First-principles data

formula; space group; functional; result
NaSr5GdMg5O12; P2_1/m, monoclinic; r²SCAN; "modulus of elasticity in shear 65 GPa; E 163 GPa"
Ca2Hf2ZrC3O2; I4/mmm, tetragonal; r²SCAN; "crystal density 7.55 g/cm³; energy relative to the most stable decomposition products 113 meV/atom; E_coh 6.92 eV per atom; Fermi-level density of states 0.09 per eV per atom"